Calculated properties

Task: estimate the DFT-PBEsol result for TiFe4In in F-43m (remark: doubtful).
Answer: elastic stiffness constant C44 97.60 GPa, largest atomic spin magnetic moment 1.704 μ_B, magnetocrystalline anisotropy per atom (positive favours an easy axis over an easy plane) 0.000 meV per atom, magneto-crystalline anisotropy energy (MAE) per volume (positive values favour an easy axis) 0.000 MJ/m³, mL (most magnetic element) 0.044 μ_B and ν (Hill average) 0.289

Q: What does DFT-HSE06 give for monoclinic H4ZnO2F2 in C2/m?
A: The calculated minimum vertical band gap is 6.727 eV.